Within PBEsol, Y₆InAlN₈ (C2/m) (remark: without LO-TO splitting) is found to have a top zone-centre optical mode of 602 cm^-1.
Within rigid-ion Morse (force field), MgSnO3 (R32) (-1.2% uniaxial strain along [11-20]) is found to have a V/N of 11.3 Å³/atom.
Within PBEsol, TaSTe (F-43m) (remark: doubtful: the cell is unstable against strain in DFT) is found to have an elastic tensor component C11 of 13.66 GPa, an elastic tensor component C12 of 67.47 GPa and an elastic tensor component C44 of -10.26 GPa.
Within rSCAN, Hf2Ta2NbC5 (R-3m) (+2% biaxial strain in the (0001) plane, other dimensions held) is found to have a DOS within ~0.2 eV of E_F of 0.245 states/eV per atom.
NaGdO₂ (I4₁/amd) (under biaxial strain of +3% in the (001) plane, other dimensions fixed) was studied in PBE, where its frequency of the lowest Γ-point optical mode (negative values denote imaginary frequencies) equals 76.33 cm^-1.
Cu₂ZnSnO₄ (P4mm) (pressure: 1.5 GPa) was studied in PBE+D3(BJ)+U, where its DOS within ~0.2 eV of E_F equals 0.272 states/eV per atom.
Zn₂SSe (P3m1) (-1.2% isotropic strain within the (0001) plane) was studied in PET-OMAD-S (machine-learned potential), where its V/N equals 20.4 Å³/atom.
Ru₃Pb₂Se₂ (R3̄m) was studied in PBEsol, where its V/N equals 19.0 Å³/atom.
GdNbO4 (I41/amd) was studied in PBEsol, where its mass per unit volume equals 5.875 g/cm3, its mean NN distance equals 1.920 angstrom, its unit-cell edge length a equals 7.310 angstrom, its lattice parameter c equals 6.647 angstrom and its mean distance d_avg of the 8 nearest atoms from the Gd site equals 2.421 angstrom.
CdPb₄S₅ (P6̄m2) was studied in MS2, where its calculated E_gap equals 0.37 eV.
Within r2SCAN, CdSnO2 (I4mm) (on the lattice of CuSnO2) is found to have a calculated smallest direct gap of 1.241 eV.
Within revPBE, β-NaS (P6₃/mmc) (uniaxially strained by +1% along [0001]) is found to have a calculated E_gap of 1.29 eV.